Crystal	Symmetry	System	Theory	Remark	Maximum zone-center phonon frequency (no LO-TO splitting) [cm^-1]
4H-Ag	P63/mmc	-0.75% uniaxial strain along [1-100]	DFT-PBEsol	without LO-TO splitting	179